Calculated properties

We ran CCSD(T) with measured sublimation enthalpies and rev-vdW-DF2's formation energy of the solid on the reaction 6 Al(CH3CH(CH2)CH3)3(g) + Ru(dmbd)(CO)3(g) → RuAl6(s) + dmbd(g) + 9 CH3CH(CH3)CH3(g) + 9 CH3C(CH2)CH3(g) + 3 CO(g) (dmbd: 2,3-dimethylbutadiene) and found that its reaction enthalpy at 298 K is -0.22 eV.
We ran r²SCAN on an In atom (bonded to 6 O; to 5 O without the defect; 3.79 Å from the defect) at interstitial H (charge -1; as H on metal; nearest metals Ga at 1.5 Å, Ga at 2.2 Å, Ga at 2.8 Å, Ga at 3.1 Å and Ga at 3.7 Å) in In-Ga-O in the amorphous phase (In:Ga at. ratio 1:2) (remark: not checked against measurements; a learned potential made the glass; usually not the lowest form at this charge; includes a lasting rearrangement of the glass; without the cell's charged background, about 0.2 eV higher per unit of positive charge; with the core hole its sign may differ) and found that its initial-state In 1s binding-energy shift (relative to its element's mean in the defect-free film) is 0.01 eV and its initial-state In 1s binding-energy shift (relative to the same atom without the defect) is -0.26 eV.
When bis(tert-butylimido)bis(dimethylamido)molybdenum adsorbed on a full inhibitor layer of acetic acid (bound by AcOH + NH2* → C2H3O2* + NH3; 4.3 per nm²), less one molecule per cell, on amorphous Si$_3$N$_4$, surface groups: 4.3 NH$_2$/nm² + 4.3 NH/nm² (in-plane cell area 1.16 nm², pressure of the gas 10 Pa) is calculated with transition-state theory on HSE06-D3(BJ)//r2SCAN+rVV10 (remark: not checked against measurements; one patch of a glass that a learned potential made; the slab has a lower form; with estimated vibrations), the log10 of the equilibrium fractional coverage by the intact molecule, ignoring reactions (250 °C) is -6.8.
We ran ωB97X-D3(BJ) on gaseous Ge(OEt)2⁻ (doublet, anion of: diethoxogermanium) and found that its Ge-O distance (center to ligand) is 1.890 Å and its O-Ge-O angle is 96 degrees.
We ran DD-PBE0 on HSE06 geometries on a carbon–hydrogen defect pair (C$_{i}$–H$_{i}$) in diamond cubic Si (charge 0, spin 1/2, about C1 symmetry, nucleus: Si with 1 C at 1.91 Å and 3 Si at 2.32 to 2.44 Å, 2.77 Å from the atom with the most spin) (remark: the isotropic part lacks core polarization) and found that its isotropic ²⁹Si hyperfine coupling a is -41.4 MHz and its axial ²⁹Si hyperfine coupling b (A∥ = a + 2b) is -0.82 MHz.
We ran one-shot HSE06 on r2SCAN+rVV10 orbitals and geometries on a free-standing (-111) film of 6 cation layers cut from monoclinic (P21/c) Hf0.5Zr0.5O2 (Hf and Zr in alternate planes, 2×1 cell, bare) (remark: not checked against measurements) and found that its surface energy (mean of both faces) is 1.1 J/m² and its energy relative to the bulk monoclinic (P21/c) phase is 247.4 meV per cation.
We ran LAK on r2SCAN geometries on an O atom (bonded to 1 Ga and 2 Zn; 3.88 Å from the defect) at an O vacancy holding one H (charge +1; as H on metal; the missing O was bonded to 1 Ga and 3 Zn; nearest metals Ga at 1.8 Å, Zn at 1.9 Å, Zn at 2.9 Å, Zn at 3.1 Å and Ga at 3.3 Å) in amorphous InGaZnO4 (cooled at 3 K/ps) (remark: such values missed their lab check; a learned potential made the glass; includes a lasting rearrangement of the glass) and found that its quadrupole coupling C_Q of ¹⁷O is 2.91 MHz.
We ran ωB97X-D3(BJ) on gaseous AuCl(C2H4)⁻ (doublet, anion of: chloro(ethylene)gold) and found that its Hirshfeld charge on the Au atom is 0.01 e, its Hirshfeld charge on the Cl atom is -0.55 e, its Hirshfeld charge on the ethylene ligand is -0.46 e, its Hirshfeld spin population on the Au atom is 0.13, its Hirshfeld spin population on the Cl atom is 0.03 and its Hirshfeld spin population on the ethylene ligand is 0.84.
We ran RPBE on r2SCAN+rVV10 geometries on a wurtzite-phase Al$_{0.67}$Sc$_{0.33}$N(0001) layer between two aluminum (111) contacts held at the same potential (16 cation monolayers, chemically ordered with zigzag rows of the minor cation, single-domain state, abrupt contacts to fcc Al strained onto the film) (remark: not checked against measurements; an electrode reconstructed) and found that its out-of-plane electric field in the film (negative if it opposes the polarization) is 0.5 MV/cm.
We ran r²SCAN on an O atom (bonded to 2 In and 2 Zn; 2.97 Å from the defect) at interstitial H (charge +1; as a hydroxyl; nearest metals Zn at 2.3 Å, Zn at 2.3 Å, In at 2.6 Å, In at 2.9 Å and In at 3.0 Å) in amorphous indium gallium zinc oxide with an atomic ratio of In:Ga:Zn = 3:1:2 (remark: not checked against measurements; a learned potential made the glass; without the cell's charged background, about 0.2 eV higher per unit of positive charge; with the core hole its sign may differ) and found that its initial-state O 1s binding-energy shift (relative to its element's mean in the defect-free film) is 0.20 eV and its initial-state O 1s binding-energy shift (relative to the same atom without the defect) is 0.23 eV.
We ran a collision-limit estimate on ωB97M-V//PBE0-D3(BJ) on the gas-phase reaction Ge(guan)2 → Ge(guan) + guan (guan: N,N'-diisopropyl-2-dimethylamidoguanidinato) (remark: not checked against measurements) and found that its log10 of an upper bound on the high-pressure rate constant in s⁻¹ (200 °C) is -10.8, its log10 of an upper bound on the high-pressure rate constant in s⁻¹ (300 °C) is -5.2 and its log10 of an upper bound on the high-pressure rate constant in s⁻¹ (400 °C) is -1.2.
We ran LAK + Landauer transport on the Σ43 (335)[1-10] symmetric tilt grain boundary in fluorite CoSi2 (remark: the same calculation in r2SCAN missed its lab check on pure metals' clean boundaries) and found that its specific resistance is 3.19 fΩ m², its mean electron reflection probability is 72.1 % and its Landauer conductance per area is 0.2259 ×10¹⁵ S/m².
When the gas-phase dissociation TiCl(NMe2) → Ti(NMe2) + Cl is calculated with CCSD(T)//ωB97X-D3(BJ) (remark: not checked against measurements; a ground state's spin is unsure), the bond dissociation energy at 0 K is 5.24 eV.
When Cu on Ag(100) in pseudomorphic registry (overlayer coverage Θ = 1 monolayer) is calculated with r2SCAN+rVV10, the work function is 4.32 eV, the shortest distance from the first layer to substrate Ag is 2.62 Å, the Bader charge per atom of the first layer is 0.06 e, the magnitude of the top layer's Hirshfeld spin moment per atom is 0.00 μB and the top layer's d-band centre relative to the Fermi level is -2.12 eV.
We ran r²SCAN on an O atom (bonded to 3 In; 2.61 Å from the defect) at interstitial H (charge +1; as a hydroxyl; nearest metals In at 2.5 Å, In at 2.6 Å, In at 2.8 Å, In at 2.9 Å and In at 2.9 Å) in amorphous indium gallium zinc oxide with an atomic ratio of In:Ga:Zn = 10:1:1 (remark: not checked against measurements; a learned potential made the glass; the structure isn't a minimum in HSE06; includes a lasting rearrangement of the glass; without the cell's charged background, about 0.2 eV higher per unit of positive charge; with the core hole its sign may differ) and found that its initial-state O 1s binding-energy shift (relative to its element's mean in the defect-free film) is -0.49 eV and its initial-state O 1s binding-energy shift (relative to the same atom without the defect) is -0.27 eV.
When the reaction aniline → NHPh* + H* (by N-H scission) on (0001)-oriented hexagonal La$_2$O$_3$ with a hydroxyl-terminated surface carrying 10.0 OH sites per nm² (surface cell area 1.20 nm²) is calculated with r2SCAN+rVV10 (remark: the slab has a lower form; the surface has many forms, and lower ones may exist), the H-O distance at the transition state (a bond that the reaction forms) is 1.12 Å, the N-La distance at the transition state (a bond that the reaction forms) is 2.87 Å, the N-H distance at the transition state (a bond that the reaction breaks) is 1.43 Å and the lower bound on the transition state's imaginary frequency is 133 cm-1.
When the reaction Mo((CH3)3CN)2(N(CH3)2)2* + O* → Mo(CH3C(CH2)(CH3)N)((CH3)3CN)(N(CH3)2)2* + OH* on Mo(111) is calculated with harmonic transition-state theory on RPBE//rev-vdW-DF2, the log10 of the forward rate constant in s⁻¹ (200 °C, per site at unit coverages) is 6.0, the log10 of the forward rate constant in s⁻¹ (300 °C, per site at unit coverages) is 7.2, the log10 of the forward rate constant in s⁻¹ (400 °C, per site at unit coverages) is 8.1 and the log10 of the backward rate constant in s⁻¹ (300 °C, per site at unit coverages) is 7.7.
When the reaction of adsorbed cyclo[C(C)CHCHC(CC)CHCH] with adsorbed O to adsorbed cyclo[C(C)CCHC(CC)CHCH] and OH on Ru(0001) is calculated with rev-vdW-DF2 (remark: this method missed its lab check; the barrier may be too low, as DFT didn't follow the whole path), the activation barrier from the separately adsorbed reactants is 1.96 eV.
When P at the Σ7 symmetric tilt GB with (321) boundary plane and [$\bar{1}$11] rotation axis in fcc Rh (Rh substitutional site, 1.9 Å off the boundary plane, 1 solute/0.81 nm²) is calculated with r²SCAN (remark: this method missed its lab check), the segregation energy from a substitutional site in bulk Rh (negative if bound) is -0.53 eV.
When gaseous InCl(OiPr)⁻ (singlet, anion of: chloro(isopropoxo)indium) is calculated with ωB97X-D3(BJ), the zero-point energy is 2.661 eV.
When the ligand transfer F* + HCOOH → HCOO* + HF, which hands HCOO to a top Ga atom (originally bonded to 3 F and 2 O) on fluorinated (010)-oriented beta-phase Ga$_2$O$_3$, fluorine areal density 11.6×10¹⁴ cm⁻² (1.37 nm² supercell) is calculated with HSE06-D3(BJ)//r2SCAN+rVV10 (remark: not checked against measurements; the surface is metastable, as it has a lower form), the adsorption energy before reaction (negative if bound) is -1.51 eV, the reaction energy (from the separated reactants to the adsorbed products, before desorption) is -1.46 eV and the reaction energy (from the separated reactants to the separated products, in the surface's lowest form found) is -1.03 eV.
When a rutile-type TiO$_2$–HfO$_2$ superlattice with (001) interfaces (3 and 1 cation planes in turn, stress-free, space group Imma) is calculated with PBEsol (remark: not checked against measurements), the lowest zone-center optical phonon (24-atom cell, no LO-TO splitting) is 52 cm-1 and the highest zone-center optical phonon (24-atom cell, no LO-TO splitting) is 804 cm-1.
We ran RPBE ΔSCF on r2SCAN+rVV10 geometries on an N atom (bonded to N and O) of intact adsorbed N2O on bare Ir(111) (coverage 0.98 per nm²) (remark: not checked against measurements; at best metastable, as a reacted form is lower) and found that its core-level N 1s binding-energy shift (relative to N bonded to N and O in gaseous N2O, after adding the adsorbate-free surface's work function) is -7.59 eV.
We ran ωB97M-V//ωB97X-D3(BJ) on the gas-phase reaction ICl$_3$⁻ → ICl$_2$ + Cl⁻ (remark: not checked against measurements) and found that its dissociation energy at 0 K is 1.74 eV.
We ran LDA on wurtzite AlN alloyed with Gd at 16.7% of the cation sites (ε = +2% (biaxial), (0001) film, Al$_{40}$Gd$_8$N$_{48}$ SQS supercell, collective wurtzite-to-wurtzite inversion via the layered-hexagonal geometry) (remark: the same calculation in r2SCAN+rVV10 missed its lab check; real films switch at far lower fields) and found that its intrinsic coercive field from the path's steepest slope (forward) is 25.1 MV/cm and its intrinsic coercive field from the path's steepest slope (backward) is 24.7 MV/cm.
When the rutile polymorph of TiO$_2$ ((100) film strained 50% of the way to the lattice of RhO2, space group Pnn2, the ideal rutile cell's axes) is calculated with PBEsol (remark: not checked against measurements; functionals disagree on whether it's polar; the cell is polar, so this may be a frozen ferroelectric's response; undoped rutile TiO2 comes out much too soft), the ionic polarization from formal charges is 21.6 μC/cm².
We ran r2SCAN+rVV10 on a Cl atom (bonded to Si; accepting 2 H bonds from O; one of 2 alike) of intact adsorbed SiH2Cl2 on hydroxylated α-Al2O3(0001), with 15.3 bridging OH per nm² (coverage 0.73 per nm²) (remark: a bond of the surface opens) and found that its bond length Cl-Si is 2.30 Å, its shortest hydrogen-bond length from H to its acceptor (accepted from O) is 2.15 Å and its height above the adsorbate-free surface's top heavy atom is 2.7 Å.
We ran harmonic transition-state theory on RPBE//rev-vdW-DF2 on the bond-breaking step that turns adsorbed AlH(CH$_3$)Cl into adsorbed AlH(CH$_3$) plus chlorine adatom on Al/Ir-terminated IrAl(110) (remark: a bond is so stretched that an adsorbate may be little more than its pieces) and found that its log10 of the forward rate constant in s⁻¹ (200 °C) is 9.2, its log10 of the forward rate constant in s⁻¹ (300 °C) is 9.8, its log10 of the forward rate constant in s⁻¹ (400 °C) is 10.2 and its log10 of the backward rate constant in s⁻¹ (300 °C, per site at unit coverages) is 11.5.
When an isolated pair of neutral Mg and Ga atoms (lowest electronic state found, spin-unrestricted) is calculated with scalar-relativistic r2SCAN, the net number of unpaired spins (2 Å apart) is 1, the net number of unpaired spins (2.2 Å apart) is 1, the net number of unpaired spins (2.4 Å apart) is 1 and the net number of unpaired spins (2.6 Å apart) is 1.
When the reaction Al(CH3CH(CH2)CH3)* + H* → Al* + CH3CH(CH3)CH3* on Al-terminated Al3Ti(110) is calculated with rev-vdW-DF2, the Al-C distance in the transition state (breaking bond) is 2.21 Å, the C-H distance in the transition state (forming bond) is 1.44 Å, the magnitude of the transition state's imaginary frequency (rigid slab) is 1303 cm-1, the net Bader charge on the adsorbate in the transition state is -0.22 e and the zero-point correction to the forward barrier is -0.03 eV.
We ran DD-RSH-CAM on the silicon interstitial in Y$_3$Al$_5$O$_{12}$ garnet (remark: a further charge may be stable; a lower state may be missing; this method missed its lab check) and found that its highest stable charge is 4 e and its lowest stable charge is 0.00 e.
We ran r²SCAN on a cobalt-on-titanium substitution in TiSi$_2$ (Fddd) and found that its Bader charge of Co is -0.17 e, its magnetic moment of Co is 0.0 μB, its relaxation volume is -7.6 Å³, its shortest Co-Si distance is 2.47 Å and its shortest Co-Ti distance is 3.21 Å.